First-principles data

Q: What does HSE06-D3(BJ)//r2SCAN+rVV10 give for the reaction O-H* + Hf(MeCp)2Me(OMe) → O-Hf(MeCp)2Me* + MeOH (Hf(MeCp)2Me(OMe) = methoxo(methyl)bis(methylcyclopentadienyl)hafnium) at a full inhibitor layer of acetic acid (bound by AcOH + OH* → C2H3O2* + H2O; 6.7 per nm²), less one molecule per cell, on a-HfO2 with an OH site density of 6.7 sites/nm² (1.19 nm² periodic slab model) (remark: not checked against measurements; a surface atom is drawn up, over an unknown barrier; an unconfirmed saddle; one patch of a glass that a learned potential made)?
A: The transition-state energy (relative to the separated reactants) is 0.75 eV, the activation barrier (from the adsorbed state) is 1.59 eV and the shift of the transition-state energy by the inhibitor (inhibited less uninhibited surface, each at its best site) is 1.60 eV.

Q: What does RPBE//rev-vdW-DF2 give for adsorbed cyclo-C(CHC)CHCHCHCHCH on the (0001) surface of ruthenium (remark: the same calculation in rev-vdW-DF2 missed its lab check)?
A: The formation energy (against CH4(g) and H2(g)) is 9.05 eV.

Task: estimate the CCSD(T)//ωB97X-D3(BJ) result for the gas-phase dipolar dissociation e⁻ + Ir(C2H4)2 → Ir(C2H4)⁻ + C2H4⁺ + e⁻ (remark: not checked against measurements; a ground state's spin is unsure).
Answer: thermochemical threshold energy at 0 K 11.77 eV

Q: What does rev-vdW-DF2 give for CH4 adsorbed on the Co/Si-terminated CoSi2(110) surface (remark: this method missed its lab check on binding energies)?
A: The harmonic free energy of adsorption at 10 Pa (200 °C) is 0.65 eV, the harmonic free energy of adsorption at 10 Pa (300 °C) is 0.80 eV and the harmonic free energy of adsorption at 10 Pa (400 °C) is 0.95 eV.

Task: estimate the LAK on r2SCAN geometries result for an O atom (bonded to 3 In and 1 Zn; 3.46 Å from the defect) at interstitial H (charge -1; as H on metal; nearest metals Zn at 1.6 Å, Zn at 1.8 Å, In at 2.9 Å, Zn at 3.0 Å and In at 3.3 Å) in amorphous In-Ga-Zn-O (In:Ga:Zn = 1:1:4) (remark: such values missed their lab check; a learned potential made the glass; usually not the lowest form at this charge).
Answer: quadrupole coupling C_Q of ¹⁷O -2.22 MHz

Task: estimate the LAK on r2SCAN geometries result for a Ga atom (neighbours O at 1.85, 1.89, 1.91 and 2.28 Å; H at 1.59 Å; nearest metal Ga at 2.91 Å; 1.59 Å from the defect) at an O vacancy holding one H (charge +1; as H on metal; the missing O was bonded to 3 Ga; nearest metals Ga at 1.8 Å, Ga at 2.0 Å, Ga at 2.3 Å, Ga at 3.1 Å and Ga at 3.2 Å) in amorphous Ga2O3 (remark: such values missed their lab check; a learned potential made the glass).
Answer: quadrupole coupling C_Q of ⁷¹Ga -19.6 MHz and field-gradient asymmetry η 0.19

Task: estimate the PBE0-D3(BJ)//ωB97X-D3(BJ) result for the gas-phase dissociative electron attachment e⁻ + Zr(SiH3)Cl3 → ZrCl3⁻ + SiH3 (remark: not checked against measurements; a ground state's spin is unsure).
Answer: thermochemical threshold energy at 0 K 1.03 eV

Q: What does PBEsol on HSE06 geometries give for substitutional Mn (Mn_Si) in silicon (Si) (charge -1, spin 2, about Cs symmetry, nucleus: Mn with 4 Si at 2.43 to 2.47 Å, part of the defect and with the most spin) (remark: not checked against measurements; may be spin-contaminated)?
A: The quadrupole coupling eQVzz/h of ⁵⁵Mn is 52.6 MHz.

Task: estimate the ωB97X-D3(BJ) result for gaseous CBr3 (name: tribromomethyl radical).
Answer: Hirshfeld charge on the C atom -0.09 e, Hirshfeld charge on each Br atom 0.03 e, Hirshfeld spin population on the C atom 0.61 and Hirshfeld spin population on each Br atom 0.13

Q: What does ωB97X-D3(BJ) give for gaseous ZrF4(AsH3)⁻ (doublet, anion of: (arsine)tetrafluorozirconium)?
A: The largest F-Zr-F angle is 157 degrees.

Task: estimate the LAK on r2SCAN geometries result for an O atom (bonded to 1 In, 1 Ga and 1 Zn; 2.83 Å from the defect) at interstitial H (charge +1; as a hydroxyl; nearest metals Zn at 2.5 Å, Zn at 2.5 Å, In at 2.7 Å, Zn at 2.7 Å and In at 3.0 Å) in amorphous In-Ga-Zn-O (In:Ga:Zn = 2:1:3) (remark: such values missed their lab check; a learned potential made the glass; the sign means little, as η is near 1).
Answer: quadrupole coupling C_Q of ¹⁷O 4.49 MHz

Task: estimate the HSE06//r2SCAN+rVV10 result for the reaction O(surface) + F2(g) → 2 F(surface) + 1/2 O2(g) on fluorinated MgO(111), with 13.1 bridging F per nm², after replacing 1.1 O per nm² by 2 F each (0.92 nm² cell) (remark: not checked against measurements; a rebuilt layer, which a real surface needn't reach).
Answer: mean reaction energy (from zero up to this coverage) -3.37 eV